{"formula": "Mg5Ga4Al", "sg": "P4/mmm", "xc": "r2SCAN", "absorption of a small sphere in water (400 to 700 nm) [μm²/μm³]": 6.7, "absorption of a small sphere in water (700 to 1350 nm) [μm²/μm³]": 2.7}